Computed values

Crystal & Space group & Theory & Rigidity modulus [GPa] & Elastic modulus [GPa] \\
\hline
marcasite-type FeP2 & Pnnm & r2SCAN & 170 & 392 \\